Simulation summary

Th8Zn5Ga3Si10 (P3m1); DFT-r2SCAN; density: 8.15 g/cm3; E_compound − E_competing phases: 35 meV/atom; cohesive energy (E_coh): 4.83 eV per atom; Fermi-level density of states: 0.47 per eV per atom